Compound  Symmetry  Functional  Formation enthalpy [eV per atom]
HfTa₂NbC₄  No. 123  PBEsol  -0.76
HgGa₄P₄Te  No. 160  HSE06  -0.37
Ti6MoWCo4  I4/mmm  PBEsol  -0.29
Ni₄InGe₃  No. 229  PET-OMat-S (machine-learned potential)  -0.04